First-principles data

optB88-vdW//r2SCAN+rVV10 predicts that the reaction Ru(tmm)(CO)3 → RuC7H6O3* (in which the surface's O-H bond parts; Ru(tmm)(CO)3 = tricarbonyl(trimethylenemethane)ruthenium) at a full inhibitor layer of (dimethylamino)trimethylsilane (bound by SiMe3(NMe2) + H* → SiC3H9* + C2H7N; 3.1 per nm²) on OH-covered m-HfO2(-111) (terminal hydroxyls: 2.3 nm⁻², bridging hydroxyls: 2.3 nm⁻²) (1.31 nm² cell) (remark: not checked against measurements; other bonds change too) has an adsorbed-product state energy with respect to the isolated reactants of 2.81 eV.

r2SCAN+rVV10 predicts that the reaction MoO2Br* + H2 → MoHOBr(OH)* on TiN(111), with a full layer of O in the places of the next N, and H on one O in three, carrying the product of O-H* + MoO2Br2 → O-MoO2Br* + HBr (0.93 nm² cell) (remark: other bonds change too; the reference surface relaxed to a lower form) has a Bader atomic charge of the Mo atom taking part in the reaction, at the transition state of 2.22 e and a Bader atomic charge of the O atom taking part in the reaction, at the transition state of -1.16 e.

transition-state theory on r2SCAN+rVV10 gives (cyclopentadienyl)tris(dimethylamido)hafnium adsorbed on a full inhibitor layer of octylphosphonic acid (bound by OctPO3H2 + OH* → PC8H18O3* + H2O; 4.1 per nm²) on a-SiO2 slab with 4.1 surface OH per nm² (1.45 nm² cell) (remark: not checked against measurements; one patch of a glass that a learned potential made; the slab has a lower form; with estimated vibrations) a log10[k_des,mol (s⁻¹)] at 150 °C of 12.2.

transition-state theory on rev-vdW-DF2//r2SCAN+rVV10 gives the reaction Ru(tmm)(CO)3 → Ru(tmm)(CO)2* + CO* (Ru(tmm)(CO)3 = tricarbonyl(trimethylenemethane)ruthenium) on Ru(0001) surface with a full monolayer of hydrogen adsorbed at fcc sites (1.01 nm² cell, gas at 10 Pa) (remark: this method missed its lab check on sticking probabilities; another reaction may be faster; the product can fall back, so it assumes a further step that takes 1 s) a log10 of the net rate per site in s⁻¹ at 150 °C, ignoring competing reactions of -13.7, a log10 of the net rate per site in s⁻¹ at 250 °C, ignoring competing reactions of -13.6, a log10 of the net rate per site in s⁻¹ at 350 °C, ignoring competing reactions of -13.6 and a log10 of the net rate per site in s⁻¹ at 450 °C, ignoring competing reactions of -13.6.

r2SCAN+rVV10 gives the reaction Hf(NMe2)4 → C8H23HfN4* + H* (by C-H scission; Hf(NMe2)4 = tetrakis(dimethylamido)hafnium) at a full inhibitor layer of phenylphosphonic acid (bound by PhPO3H2 → PC6H6O3* + ½ H2; 2.0 per nm²) on clean W(110) surface (1.48 nm² cell) (remark: an unconfirmed saddle; other bonds change too) a Bader atomic charge of the W atom taking part in the reaction, at the transition state of 0.18 e, a Bader atomic charge of the C atom taking part in the reaction, at the transition state of 0.30 e and a Bader atomic charge of the H atom taking part in the reaction, at the transition state of -0.30 e.

r2SCAN+rVV10 gives bis(acetylacetonato)dioxomolybdenum adsorbed on clean Cu(111) surface (1.48 nm² cell) a shift in the slab cell's dipole moment caused by adsorption (positive end towards vacuum counted as positive) of 1.16 e Å, a work function change ΔΦ on adsorption of -1.42 eV, a ZPE correction to E_ads of -0.03 eV and an entropy change on adsorption (harmonic approximation, 250 °C, 1 bar) of -216 J/(mol K).